Al(Me-amd)(CH3) adsorbed on Ru(10-15), Me-amd: N,N'-dimethylacetamidinate | rev-vdW-DF2 (remark: some starts fell apart, so it may be short-lived) | minimum bond length from adsorbed-species aluminum to surface ruthenium 2.55 Å | minimum bond length from adsorbed-species carbon to surface ruthenium 2.19 Å | minimum bond length from adsorbed-species nitrogen to surface ruthenium 2.10 Å | Al–C bond distance in the adsorbate 2.35 Å | Al–N bond distance in the adsorbate 1.98 Å | longest carbon-nitrogen bond length in the adsorbate 1.49 Å
surface-bound AlClF2 on aluminum-terminated RuAl(100) | rev-vdW-DF2 | minimum bond length from adsorbed-species aluminum to surface ruthenium 2.51 Å | shortest aluminum-aluminum bond from adsorbate to surface 2.66 Å | minimum bond length from adsorbed-species fluorine to surface aluminum 1.90 Å | Al–Cl bond distance in the adsorbate 2.14 Å | longest aluminum-fluorine bond length in the adsorbate 1.82 Å